Computed values

Compound, Case, Theory, Remark, Result
Si on Ru's site in amorphous Ru37Ta37N26, mean over sites, PBEsol on r2SCAN geometries, not checked against measurements; a learned potential made the glass; only 2 sites gave a value, substitution energy relative to bulk Si and bulk Ru -0.59 eV
C in place of one Si atom 0.7 Å below the Si/Ti-terminated TiSi(210) surface, axes b < c < a, BEEF-vdW on rescaled rev-vdW-DF2 geometries, the same calculation in rev-vdW-DF2 missed its lab check on pure metals, formation energy of substitutional C at the Si site with respect to CH4(g) − 2 H2(g) and Si(s) 3.20 eV; E_segr from a like site at 5.0 Å depth to this site (negative if exothermic) 0.16 eV
(100) face of rhodium with one titanium atom incorporated substitutionally in its first atomic layer, -, rev-vdW-DF2, this method missed its lab check on pure metals, "ΔE_sub (Ti from Ti(s), Rh to Rh(s)) -2.09 eV; E_segr from a like site at 3.7 Å depth to this site (negative if exothermic) 0.13 eV"
O in place of one Ni atom in the top plane of the ferromagnetic Ni(100) surface, O displaced from the lattice site after relaxation, rev-vdW-DF2, this method missed its lab check on pure metals, "E_sub (O vs. H2O(g) − H2(g), Ni vs. FM solid Ni) 0.15 eV; E_segr from a like site at 5.2 Å depth to this site (negative if exothermic) -2.80 eV"